HSE06 gives Na on Al's site in α-Al2O3 in R-3c (charge +1, spin 3/2, about C3 symmetry) (remark: the ground state is unsure) an integrated spin density summed over all Al sites of -0.04 electrons, an integrated spin density summed over all Na sites of 0.04 electrons and an integrated spin density summed over all O sites of 3.00 electrons.
DD-PBE0 on HSE06 geometries gives a Cr(Al) center in AlN (charge +1, spin 1, about C3v symmetry) an integrated spin density summed over all Al sites of 0.06 electrons, an integrated spin density summed over all Cr sites of 1.99 electrons and an integrated spin density summed over all N sites of -0.05 electrons.